compound & symmetry & case & functional & remark & result \\
\hline
InGaTe2 & P63mc & - & r2SCAN & - & V/N 35 Å³/atom \\
Hg3In2Se6 & C2 & - & HSE06 & - & calculated minimum direct energy gap 1.01 eV; calculated band gap with SOC 0.91 eV; density 6.71 g/cm3; energy relative to competing phases 3 meV per atom \\
RbYMnWO6 & P21 & - & r2SCAN+U & - & compression modulus 70 GPa \\
Cd31MoO16Te16 & C2 & - & r2SCAN & - & V/N 24 Å³/atom \\
ordered Cd$_{0.5}$Zn$_{0.5}$Te$_{0.25}$Se$_{0.75}$ & C2 & - & HSE06+D3 & - & heat of formation -0.7 eV/atom \\
La$_{2}$MnVO$_{6}$ & P2$_{1}$/c & - & r2SCAN & - & largest local moment 3.93 μB; volume magnetization μ$_{0M}$ 0.57 T; E(lowest non-FM order) − E(FM) 1 meV per magnetic atom \\
(001)-oriented tetragonal copper cadmium germanium selenide surface & - & - & r2SCAN & - & ionization potential (IP) 5.0 eV \\
Lu$_{17}$PdAl$_{6}$O$_{36}$ & P1 & - & r2SCAN & the magnetic order is undecided & largest local moment 0.51 μB; volume magnetization μ$_{0M}$ 0.02 T; E(lowest non-FM order) − E(FM) 0.0 meV per magnetic atom \\
Mn(NO$_{3}$)$_{2}$ (manganese dinitrate) & Pa$\bar{3}$ & V$_{O}^{0}$, O-rich chemical potentials & r2SCAN+U & - & E$_{form}$ 1.5 eV \\
DyTiSi & P4/nmm & - & r2SCAN & 4f moments left out & net magnetic moment μ 0.2 μ_B/atom \\
Ca5Ge2Bi & I4/mcm & - & r2SCAN+rVV10 & - & modulus of elasticity in shear 33 GPa; Young's modulus E 79 GPa \\
Cs$_{2}$In$_{2}$Sb$_{3}$ & P2$_{1}$/c & - & r2SCAN+rVV10 & - & density 5.26 g/cm3; energy relative to competing phases -45 meV per atom; cohesive energy 2.70 eV/atom \\